HfSiS (#129) was studied in DFT (r2SCAN), where its ρel-ph (T = 300 K, lowest-resistivity direction) equals 12.13 uOhm cm, its resistivity anisotropy ρ_max/ρ_min equals 6.67, its electrical resistivity due to phonon scattering at 77 K, calculated with Ziman's formula and the r2SCAN functional equals 1.62 uOhm cm, its temperature coefficient of the phonon-limited resistivity at 300 K in r2SCAN equals 0.41 % per K, its electron transport lifetime τtr at 300 K (Drude model, r2SCAN) equals 37.3 fs and its intraband plasma energy at the r2SCAN level equals 2.78 eV.

Within DFT (r2SCAN), LiPt2Cu (P-3m1) is found to have a magnetic moment per atom of 0.00 μB/atom.

Within a calculation of effective masses (r2SCAN on HSE06's structure, without spin-orbit coupling), In₂CdSe₄ (#121) is found to have an average hole effective mass of 0.72 m₀, an electron density-of-states effective mass of 0.15 m₀, an electron effective mass in the lightest direction of 0.15 m₀, an effective electron mass mn* in the direction of largest mass of 0.17 m₀, an energy of the next band above the CBM at the same k-point, relative to the CBM of 1.88 eV and a valence-band DOS effective mass of 1.92 m₀. Measurements on In2CdSe4 (phase not stated) find an electron mass of 0.15 m_e.

CuAgI₂ (#216) was studied in r2SCAN+D4, where its electron density-of-states effective mass equals 0.19 m₀, its smallest splitting between the lowest and next conduction bands near the conduction band minimum equals 1.05 eV, its electron effective mass in the lightest direction equals 0.20 m₀, its effective electron mass mn* in the direction of largest mass equals 0.20 m₀, its energy of the next band above the CBM at the same k-point, relative to the CBM equals 1.12 eV and its valence-band DOS effective mass equals 2.69 m₀.

FeTi (#221) was studied in DFT (r2SCAN), where its 300 K resistivity of 8-nm-wide square nanowires calculated with the r²SCAN functional equals 33.5 uOhm cm.

Within DFT (r2SCAN), Ga₂InAsP₂ (#44) (temperature: 300, carriers: holes, doping: 19) is found to have a second-best-axis μp at 300 K computed with AMSET of 233 cm2/V·s, a ratio of POP to total scattering rate for holes in the pristine crystal at T = 300 K of 89 %, a hole POP scattering rate at 300 K (undoped crystal) of 12.7 per ps, an AMSET-calculated mobility at 300 K for a hole concentration of 10¹⁹ cm⁻³ of 184 cm2/V·s, a p-type conductivity at p = 10¹⁹ cm⁻³ and 300 K (AMSET) of 295 S/cm and a peak p-type ZT at 300 K with an assumed lattice thermal conductivity of 0.32.

Within DFT (r2SCAN), Zn₂BiLi₃O₆ (#12) is found to have a volume of 10.1 Å^3/atom.

Hf₂SiO₆ (#149) was studied in DFT (r2SCAN), where its optical dielectric constant equals 4.20, its min ω_opt(Γ) equals 105 cm⁻¹, its highest Γ-point phonon frequency including LO–TO splitting equals 809 cm⁻¹ and its mean polar phonon frequency equals 222 cm⁻¹.